## 2H-aluminium nitride, Be atom occupying an Al lattice site complexed with a Mg atom occupying an Al lattice site (BeAl–MgAl), charge 0, spin 1, about C1 symmetry, nucleus: N with 1 Be at 1.70 Å, 2 Al at 1.92 to 1.95 Å and 1 Mg at 2.21 Å, 3.22 Å from the atom with the most spin
HSE06 results
principal ¹⁴N hyperfine value (smallest in size): -5.66 MHz
principal ¹⁴N hyperfine value (middle in size): -7.52 MHz
principal ¹⁴N hyperfine value (largest in size): 43.1 MHz
core-polarization part of the isotropic ¹⁴N hyperfine coupling: -17.3 MHz

## the gas-phase dissociative ionization e⁻ + AsMe2(SMe) → AsMe2 + SMe⁺ (rearranged) + 2 e⁻
r2SCAN-D4//ωB97X-D3(BJ) results
remark: not checked against measurements
thermochemical threshold energy at 0 K: 10.50 eV

## aqueous cleavage of the Ge-O bond of Ge(GeH3)3-OH (a cluster model of germanium) by HF2⁻, 3 further explicit waters, etchant at 1 mol/L, associative path
r2SCAN-D4/SMD//B3LYP-D4 results
remark: this method missed its lab check; no saddle was found, so a constrained structure stands in for it; in ωB97M-V/SMD it lies below a neighboring minimum, so is no barrier from that side
Gibbs energy of the first transition state relative to the separated reactants (Ge-F forms, 25 °C): 39.1 kJ/mol

## amorphous GaZnO_x (Ga/Zn = 1/2), Zn atom (bonded to 4 O; to 5 O without the defect; 2.26 Å from the defect) at an O vacancy holding two H (charge +2; as one H on metal and a hydroxyl; the missing O was bonded to 1 Ga and 3 Zn; nearest metals Ga at 1.7 Å, Zn at 2.3 Å, Zn at 2.8 Å, Zn at 3.0 Å and Zn at 3.4 Å)
r2SCAN results
remark: not checked against measurements; a learned potential made the glass; without the cell's charged background, about 0.2 eV higher per unit of positive charge; with the core hole its sign may differ
initial-state Zn 1s binding-energy shift (relative to its element's mean in the defect-free film): -0.04 eV
initial-state Zn 1s binding-energy shift (relative to the same atom without the defect): 0.48 eV

## Si0.5Ge0.5(100), with OH on each dimer's Si and H on its Ge, on alternate sides of the row, band of the symmetric Hf-N stretch of N bonded to two C and Hf (mixed with the rock of CH3 bonded to N; symmetric N-C stretch of CH3 bonded to N; one mode per cell) at the reacting site after the step O-H* + Hf(NMe2)4 → O-Hf(NMe2)3* + HNMe2, 1.2 nm² cell
r2SCAN+rVV10 results
remark: one random arrangement of the alloy; the product may have lower forms
harmonic wavenumber: 535 cm-1
harmonic wavenumber with D in place of H: 476 cm-1

## beta-gallia (No. 12), C atom occupying an O lattice site complexed with a Sn atom occupying a Ga lattice site (CO–SnGa), charge +1, on the O site with 3 Ga at 1.84 to 1.94 Å and the Ga site with 6 O at 1.94 to 2.07 Å
r2SCAN results
Bader charge of O (one atom 2.1 Å from the defect's centre): -1.15 e
Bader charge of O (mean over 2 atoms 2.3 Å from the defect's centre): -1.31 e
Bader charge of Ga (mean over 2 atoms 2.5 Å from the defect's centre): 1.73 e
Bader charge of O (mean over 2 atoms 2.5 Å from the defect's centre): -1.29 e
Bader charge of Ga (mean over 2 atoms 3.0 Å from the defect's centre): 1.89 e
Bader charge of O (one atom 3.0 Å from the defect's centre): -1.30 e

## zinc blende gallium(III) arsenide, F atom occupying an As lattice site (FAs), charge +2, C2v symmetry, atom: the defect's F, with 2 Ga as neighbours
r2SCAN results
on-site force constant (stiffest axis, with all other atoms held): 3.44 eV/Å²
on-site force constant (middle axis, with all other atoms held): 2.94 eV/Å²
on-site force constant (softest axis, with all other atoms held): 1.72 eV/Å²

## Mo (Im-3m), cleavage through a sheet of Rh on Mo sites in the (100) plane, 2.52 Rh per nm² or 1 per 4 primitive cells of the plane, neutral cell, cut between atomic planes 1.58 Å apart
r2SCAN+rVV10 on r2SCAN geometries results
remark: not checked against measurements; r2SCAN probably overstates the clean faces' magnetism
change in the rigid work of separation per Rh atom (from the pure crystal's): -1.91 eV
peak traction (in rigid separation, estimated at r2SCAN's peak opening): 40.3 GPa
relative change in the peak traction (from the pure crystal's, estimated at r2SCAN's peak opening): -9.6 %

## hydroxylated (101) face of α-cristobalite SiO2 with 4.9 OH nm⁻² present as single silanols, band of the rock of CH3 bonded to C (mixed with the C-C stretch of CH3 bonded to C; the 2nd highest in wavenumber of 3 such; 2 modes per cell) at the reacting site after the step O-HfCl3* + iPrOH → O-HfCl2(OiPr)* + HCl (earlier: HfCl4 binds at O-H and loses Cl as HCl), 1.6 nm² cell
r2SCAN+rVV10 results
remark: such values missed their lab check in r2SCAN+rVV10; the product may have lower forms
harmonic wavenumber (intensity-weighted mean): 925 cm-1
harmonic wavenumber with D in place of H: 701 cm-1

## α-Al2O3 (R-3c), interstitial Ni, charge +3, spin 1/2, about Ci symmetry
PBEsol on HSE06 geometries results
net spin on all the Al atoms: 0.01 electrons
net spin on all the Ni atoms: 0.67 electrons
net spin on all the O atoms: 0.32 electrons

## Pd (Fm-3m), Ar trapped at a vacancy
r2SCAN results
remark: not checked against measurements; run without spin, though r2SCAN would give the crystal moments; the small cell strains the interstitial, raising its energy
log10 of the vacancies per host atom needed to trap half of the Ar (100 °C): -65.7
log10 of the vacancies per host atom needed to trap half of the Ar (400 °C): -35.8
log10 of the vacancies per host atom needed to trap half of the Ar (800 °C): -21.9

## m-ZrO2(-111), initially bare, θ(HBr) = 5.3 nm⁻², removal of one surface atom as ZrBr4(g), 1.33 nm² cell
HSE06//r2SCAN+rVV10 results
remark: not checked against measurements; a rebuilt layer, which a real surface needn't reach; an upper bound
removal energy (at the easiest site found, with any ligands taken from the surface): 4.53 eV

## the gas-phase dissociative ionization e⁻ + SnMe(NMe2) → SnMe + NMe2⁺ (rearranged) + 2 e⁻
r2SCAN-D4//ωB97X-D3(BJ) results
remark: not checked against measurements
thermochemical threshold energy at 0 K: 8.56 eV

## hydroxylated m-HfO2(-111) surface (OH coverage: 2.3 nm⁻² terminal, 2.3 nm⁻² bridging), band of the antisymmetric C-H stretch of CH3 bonded to C (3 modes per cell) at the reacting site after the step O-H* + AlEt3 → O-AlEt2* + C2H6, 1.3 nm² cell
PBEsol results
remark: the product may have lower forms
mean length of the stretching bonds: 1.106 Å

## gaseous GeS2, name: germanium disulfide
G0W0@ωB97X-D3(BJ)//ωB97X-D3(BJ) results
binding energy of occupied level 1 (counted from the highest, with levels of like energy grouped): 10.1 eV
binding energy of occupied level 2 (counted from the highest, with levels of like energy grouped): 11.5 eV
binding energy of occupied level 3 (counted from the highest, with levels of like energy grouped): 12.6 eV
binding energy of occupied level 4 (counted from the highest, with levels of like energy grouped): 15.8 eV

## Si2N2O (Cmc21), Al on Si's site next to P on Si's site, charge +1, spin 1/2, about C1 symmetry, nucleus: O with 2 Si at 1.61 to 1.64 Å, 2.65 Å from the atom with the most spin
r2SCAN on HSE06 geometries results
quadrupole coupling eQVzz/h of ¹⁷O: -4.74 MHz
net spin on the atom (in its Voronoi cell): 0.027 electrons